Formula & Symmetry & Method & Result \\
\hline
NbMoN2 & P-3m1 & GGA-PBEsol & ρ 8.860 g cm⁻³; average nearest-neighbor distance 2.176 angstrom; a-axis lattice constant 2.867 angstrom; unit-cell parameter c 5.712 angstrom; mean distance d_avg of the 6 nearest atoms from the Nb site 2.206 angstrom \\
La4N2O3 & Pnnm & GGA-PBE & ρ 6.564 g cm⁻³; average nearest-neighbor distance 2.411 angstrom; a-axis lattice constant 5.927 angstrom; b 14.56 angstrom; unit-cell parameter c 3.703 angstrom; mean first-shell distance at the O site 2.647 angstrom \\